- KVI4 (P-1): r²SCAN+U+rVV10 formation energy -0.90 eV per atom
- YIn2AlS6 (C2/c, no. 15): r²SCAN+rVV10 formation energy -1.22 eV per atom
- C15H12O4 (P21, no. 4): r²SCAN+rVV10 formation energy -0.20 eV per atom
- Ca2Ag3F7 (Cmc21, no. 36): DFT-r2SCAN formation energy -2.63 eV per atom
- YTaRh2 (P4/mmm): DFT-r2SCAN formation energy -0.63 eV per atom
- Mg6Ag10Zn (P-31m, no. 162): DFT-r2SCAN formation energy -0.08 eV per atom
- Nb2Sb2S7 (Imm2): r²SCAN+rVV10 formation energy -0.72 eV per atom
- PdCuGa (P3m1, no. 156): DFT-r2SCAN formation energy -0.35 eV per atom
- La4Ga2Sn5 (P2/m, no. 10): DFT-r2SCAN formation energy -0.81 eV per atom
- YNiRuP2 (I-4m2, no. 119): DFT-r2SCAN formation energy -1.02 eV per atom
- TiTaNb (Fmm2, no. 42): DFT-r2SCAN formation energy 0.04 eV per atom
- Pd5Sn (C2/m, no. 12): DFT-r2SCAN formation energy -0.35 eV per atom
- Pd3InSb2 (P21/m, no. 11): DFT-r2SCAN formation energy -0.43 eV per atom
- NiSc2B4O10 (P21/c, no. 14): r²SCAN+U formation energy -2.93 eV per atom
- SrCoPuO5 (C2/c, no. 15): r²SCAN+U formation energy -2.49 eV per atom
- Y2NiRh (P21/m, no. 11): DFT-r2SCAN formation energy -0.61 eV per atom
- Ra2CaOsO6 (Fm-3m, no. 225): DFT-r2SCAN formation energy -2.48 eV per atom
- Pd9PtCu2 (P4/mmm, no. 123): DFT-r2SCAN formation energy -0.04 eV per atom
- HfNbSe4 (P2/m, no. 10): r²SCAN+rVV10 formation energy -1.21 eV per atom
- La2CuRhO6 (P-1, no. 2): r²SCAN+U formation energy -2.40 eV per atom
- AcCuUS5 (C2/c): r²SCAN+rVV10 formation energy -1.45 eV per atom
- La2YbRhO6 (P21/c, no. 14): DFT-r2SCAN formation energy -2.97 eV per atom
- C13H8N2O5 (P-1, no. 2): r²SCAN+rVV10 formation energy -0.10 eV per atom
- WMoB (Fmmm, no. 69): DFT-r2SCAN formation energy -0.30 eV per atom
- Cu3TeS3F (R3m, no. 160): DFT-r2SCAN formation energy -0.48 eV per atom
- Na2MgGeS4 (I-4, no. 82): DFT-r2SCAN formation energy -1.15 eV per atom
- Ca3Rh4Ge4 (Immm, no. 71): DFT-r2SCAN formation energy -0.79 eV per atom
- KTeI3 (P1, no. 1): r²SCAN+rVV10 formation energy -0.70 eV per atom
- Mn3(SeO3)3·H2O (P-1, no. 2): r²SCAN+U formation energy -1.40 eV per atom
- RbLaMgS3 (Cmcm): r²SCAN+rVV10 formation energy -1.95 eV per atom
- Pt8Zn (I4/mmm, no. 139): DFT-r2SCAN formation energy -0.18 eV per atom
- Sc2FeInC (P4/mmm): DFT-r2SCAN formation energy -0.50 eV per atom